Calculated properties

La on Ru's site in amorphous Ru70Ta30, mean over sites | RPBE on r²SCAN geometries (remark: not checked against measurements; a learned potential made the glass) | substitution energy (against bulk La and bulk Ru): 1.84 eV
α-cristobalite SiO2(101) slab with 4.9 surface NH2 sites per nm², reaction N-H* + ZrCp(NMe2)3 → N-Zr(C5H5)(NMe2)2* + HNMe2 (first ligand exchange), periodic cell with a 1.63 nm² cross section | transition-state theory on rev-vdW-DF2//r²SCAN+rVV10 (remark: r2SCAN+rVV10 missed its lab check on barriers; the surface is metastable, as it has a lower form) | log10 of the rate constant of crossing the barrier in s⁻¹ (from the adsorbed state, 100 °C): 7.3 | log10 of the rate constant of crossing the barrier in s⁻¹ (from the adsorbed state, 200 °C): 8.3 | log10 of the rate constant of crossing the barrier in s⁻¹ (from the adsorbed state, 300 °C): 9.0 | log10 of the rate constant of crossing the barrier in s⁻¹ (from the adsorbed state, 400 °C): 9.5
pristine (-111) facet of m-ZrO2, Cl atom (in Cl5W; bonded to W; Cl-W 2.31 Å) of reacted WCl6 (split into Cl5W (on O and Zr) and Cl (on Zr)), θ = 0.75 nm⁻² | HSE06 ΔSCF on r²SCAN+rVV10 geometries (remark: its lab check passed, but had no case like this; other products may be lower; less sure, as electrons probably drifted into a level that the hole pulls down) | core-level Cl 2p3/2 binding energy (from the vacuum level of the adsorbate-free surface, calibrated to one measured line): 204.39 eV
SiC (P63mc), interstitial F at the Si core of the basal 30° Shockley partial, 4H polytype, Burgers vector 1/3⟨1-100⟩, line along ⟨11-20⟩, glide plane (0001), core structure: glide set, with its core atoms paired along the line, one defect per 12.3 Å of line | r2SCAN meta-GGA | distance from F to its nearest atom (at the core, charge +1): 1.66 Å | Löwdin charge of F (at the core, charge +1): -0.41 e | distance of its best site from the core's centre (charge +1): 0.3 Å | excess Voronoi volume of its best site in the clean core (charge +1): 5.3 %
diffusion of the pair of substitutional Ni and a vacancy on Si sites in bulk C54 TiSi2 | r2SCAN meta-GGA (remark: not checked against measurements) | migration barrier: 0.85 eV
Hf0.5Zr0.5O2:(Y,V) in the polar Pca2₁ phase, on 9.38% and 9.38% of cation sites respectively, zero stress, single Hf13Zr13Y3V3O64 SQS cell, homogeneous polarization switching with polar and spacer layers interchanged | DFT-LDA (remark: not checked against measurements; the polar phase is strongly distorted) | energy of the reversed state relative to the start, with the dopants left in place: 11.2 meV per formula unit | spontaneous polarization (half the charge switched along c): 47.3 μC/cm²
clean β-Si3N4(0001) slab, C atom (in C4H10AlO; bonded to 3 H and Al) of the adsorbed product of the step AlMe2(OiPr) → AlMe(OiPr)* + Me*, θ = 0.67 nm⁻² | HSE06 ΔSCF on r²SCAN+rVV10 geometries (remark: its lab check passed, but had no case like this; the surface is metastable, as it has a lower form; the product may have lower forms) | core-level C 1s binding energy (from the vacuum level of the adsorbate-free surface, calibrated to one measured line): 288.91 eV
reaction Rh(acac)(cod)* → Rh(CH3C(O)CHC(CH2)O)(cod)* + H* on Rh(211) precovered with 11.2 B per nm², 1.78 nm² cell, acac: acetylacetonate, cod: 1,5-cyclooctadiene | r²SCAN+rVV10//rev-vdW-DF2 (remark: the same calculation in rev-vdW-DF2 missed its lab check on clean surfaces' barriers; the surface itself rearranges; the clean surface was searched harder than the layer; the slab's lower magnetic state isn't used; it binds differently on the clean surface) | energy of the transition state less that on the clean surface, both relative to the gas: 0.84 eV
clean Ir(111) surface, Cl atom (in Cl4Mo; bonded to Mo) of the adsorbed product of the step MoCl5 → MoCl4* + Cl*, θ = 0.98 nm⁻² | PBEsol ΔSCF on r²SCAN+rVV10 geometries (remark: its lab check passed, but had no case like this; the product may have lower forms) | core-level Cl 2p3/2 binding energy (from the Fermi level, calibrated to one measured line): 197.90 eV
wurtzite aluminum nitride, pair made of B on the Al site and Zr on the Al site, charge 0, spin 1/2, about C1 symmetry, nucleus: Al with 4 N at 1.89 to 1.91 Å, 5.31 Å from the atom with the most spin | r²SCAN on HSE06 geometries | net spin on the atom (in its Voronoi cell): 0.005 electrons
sublimation 1/2 Al2(C9H14N2)2(Me)2(s) → AlC10H17N2(g) (C9H14N2 has SMILES CC(C)(C)[N-]Cc1ccc[n-]1), C2/c molecular crystal with 4 formula units in the primitive unit cell | PBE0-D4//rev-vdW-DF2 (remark: the same calculation in rev-vdW-DF2 missed its lab check on differences between like compounds) | static sublimation energy (no vibrations): 194.4 kJ/mol | sublimation enthalpy at 298 K (estimated as the static energy minus 2RT): 189.5 kJ/mol
second transition state in the aqueous cleavage of the Sn-O bond of Sn(OH)3-OSn(OH)2CH3 (a cluster model of a tin-oxo resist) by H2O2 (keeping its O-O bond), 3 further explicit waters, etchant at 1 mol/L, a path on which the metal first binds the new group; at this point: H transfer | B3LYP-D4/C-PCM | Sn-O distance (bond to the leaving group): 2.160 Å | magnitude of the imaginary frequency: 366 cm-1
non-crystalline Ga2O3, O atom (bonded to 3 Ga; 3.81 Å from the defect) at an O vacancy (charge 0; the missing O was bonded to 3 Ga; nearest metals Ga at 1.4 Å, Ga at 1.7 Å, Ga at 2.5 Å, Ga at 3.3 Å and Ga at 3.4 Å) | HSE06 on r²SCAN geometries (remark: such values missed their lab check; a learned potential made the glass) | quadrupole coupling C_Q of ¹⁷O: 5.22 MHz
InAs(110) clean surface, reaction CBr4(g) → CBr3* + Br* (dissociative adsorption; CBr3 goes to the In atom and Br to the As atom) at two bonded surface atoms (bare In and bare As), 1.57 nm² slab cell | r²SCAN+rVV10 (remark: this method missed its lab check on barriers; other bonds change too; the saddle may be that of another motion) | activation barrier (from an intermediate): 0.80 eV | transition-state energy (relative to the separated reactants): -0.29 eV | reverse barrier (from an intermediate): 0.97 eV
a-In–Ga–Zn–O with cation ratio In:Ga:Zn = 3:2:1, O atom (bonded to 2 In and 1 Ga; to 3 In and 1 Ga without the defect; 3.86 Å from the defect) at an O vacancy with one H 2.3 Å away (charge -1; as H on metal; the missing O was bonded to 2 In and 2 Ga; the metals nearest to the vacant site are In at 1.8 Å, Ga at 2.2 Å, In at 2.4 Å, Ga at 2.4 Å and In at 2.8 Å) | LAK on r²SCAN geometries (remark: such values missed their lab check; a learned potential made the glass; metals trap two of the electrons, and in HSE06 such forms are almost never as stable as charge +1) | quadrupole coupling C_Q of ¹⁷O: 4.20 MHz
interstitial H near the Al2O3/Al0.25Ga0.75N(0001) interface, 5.0 Å into the Al0.25Ga0.75N from interface 2, the N face, (000-1), of Al0.25Ga0.75N against Al2O3, bonded to 1 N at charge +1, bonded to 2 Al + 1 Ga at charge -1 | HISS (remark: one site in one model; shallow levels aren't counted) | stable charge with the Fermi level at the VBM of Al0.25Ga0.75N: 1 e | stable charge with the Fermi level at the CBM of Al0.25Ga0.75N: -1 e
bixbyite In2O3 (Ia-3), Al on In's site next to N on O's site, charge 0, C1 symmetry, local vibrational mode: the 2nd highest of 3, in a phonon gap | r2SCAN meta-GGA (remark: its lab check passed, but had no case like this) | harmonic wavenumber: 277 cm-1 | harmonic wavenumber (¹⁵N in place of ¹⁴N at the defect's N): 276 cm-1
monolayer of MoS2, then modified (S replaced by O: 2.9 per nm²), recoil ejection of MoO2 from the surface, kick along the outward normal to the group MoO2 as a whole with ligands that it shared with its neighbours, which has 4 Mo-S and 4 O-Mo bonds to the surface and whose Mo lies 1.66 Å below the highest atom, 1.40 nm² cell at 0 K | r2SCAN meta-GGA (remark: not checked against measurements) | frozen-atom removal energy (to take neutral MoO2 far away with every atom frozen): 17.06 eV
diffusion of the interstitial O along the (111) twin boundary in MnP-type NiSi | r2SCAN meta-GGA (remark: not checked against measurements; some host atoms leave their sites in the lowest form) | migration barrier in the easiest direction minus the bulk's: 1.51 eV | migration barrier in the easiest direction minus the bulk's, plus the segregation energy: -0.46 eV
a Si vacancy near the interface of pseudomorphic Ge on Si(001), 7.5 Å into the Si from interface 1, at a site bonded to 4 Si | TASK (remark: one site in one model; shallow levels aren't counted) | stable charge across the gap of Ge: -2 e
θ-alumina (C2/m), O-vacancy-assisted migration of O-site N, path: the lowest for long-range travel along one line, charge -1 | DD-r²SCAN (remark: not checked against measurements) | migration barrier: 4.84 eV
gaseous MoCl, name: molybdenum monochloride | binary-encounter-Bethe (BEB) theory on G0W0 levels//ωB97X-D3(BJ) (remark: not checked against measurements) | total electron-impact ionization cross section at 70 eV: 10.6 Å² | total electron-impact ionization cross section at 100 eV: 9.98 Å² | total electron-impact ionization cross section at 200 eV: 7.65 Å² | total electron-impact ionization cross section at 500 eV: 4.39 Å² | total electron-impact ionization cross section at 1000 eV: 2.63 Å²
bare Cu(100), surface Cu atom (bonded to 8 Cu, and to C and Mo of the adsorbate; 0.1 Å above the adsorbate-free surface's top heavy atom; one of 4 alike) beside reacted Mo(CO)6 (split into C5MoO5 (on Cu) and CO (on Cu)), coverage 0.99 per nm² | r²SCAN ΔSCF on r²SCAN+rVV10 geometries (remark: its lab check passed, but had no case like this; other products may be lower) | core-level Cu 2p3/2 binding energy (from the Fermi level, calibrated to one measured line): 932.79 eV | core-level Cu 2p3/2 binding-energy shift (relative to the substrate's own line): -0.01 eV | initial-state part of the Cu 2p3/2 shift (relative to the substrate's own line): -0.12 eV | final-state (screening) part of the Cu 2p3/2 shift (relative to the substrate's own line): 0.11 eV
gaseous ICl2, name: iodine dichloride | binary-encounter-Bethe (BEB) theory on G0W0 levels//ωB97X-D3(BJ) (remark: not checked against measurements) | total electron-impact ionization cross section at 12 eV: 0.426 Å² | total electron-impact ionization cross section at 15 eV: 2.32 Å² | total electron-impact ionization cross section at 20 eV: 5.51 Å² | total electron-impact ionization cross section at 30 eV: 9.40 Å² | total electron-impact ionization cross section at 50 eV: 12.1 Å² | total electron-impact ionization cross section at 70 eV: 12.3 Å²